{"formula": "reaction AlH3(N(CH3)3)* → AlH3* + N(CH3)3* on Ru(0001) carrying 9.8 preadsorbed O per nm²", "case": "supercell area of 1.02 nm²", "xc": "rev-vdW-DF2", "remark": "the barrier may be too high, as the path starts above the reactants' lowest state", "Al-N distance in the transition state (breaking bond) [Å]": 3.16, "magnitude of the transition state's imaginary frequency (rigid slab) [cm-1]": 93, "net Bader charge on the adsorbate in the transition state [e]": 0.74, "zero-point correction to the forward barrier [eV]": -0.07}
{"formula": "the reaction AlH2(N(CH3)3)* → AlH2* + N(CH3)3* on Al/Cu-terminated θ-CuAl2(101)", "xc": "rev-vdW-DF2", "Al-N distance in the transition state (breaking bond) [Å]": 3.60, "magnitude of the transition state's imaginary frequency (rigid slab) [cm-1]": 38, "net Bader charge on the adsorbate in the transition state [e]": 0.04, "zero-point correction to the forward barrier [eV]": -0.09}
{"formula": "on-surface decomposition of Al(N(CH3)2)3I* to Al(N(CH3)2)2I* and N(CH3)2* on the Al-terminated D023 ZrAl3(110) slab", "xc": "rev-vdW-DF2", "Al-N distance in the transition state (breaking bond) [Å]": 2.73, "magnitude of the transition state's imaginary frequency (rigid slab) [cm-1]": 69, "net Bader charge on the adsorbate in the transition state [e]": -1.65, "zero-point correction to the forward barrier [eV]": -0.03}